PET-OMAD-S+D3(BJ) (machine-learned potential) predicts that LuH2Br in R-3m has a Hill shear modulus of 28.11 GPa, a Young's modulus E in the Hill approximation of 72.20 GPa, an elastic tensor component C11 of 153.3 GPa, an elastic tensor component C12 of 68.68 GPa, an elastic tensor component C13 of 16.87 GPa and an elastic tensor component C33 of 62.92 GPa.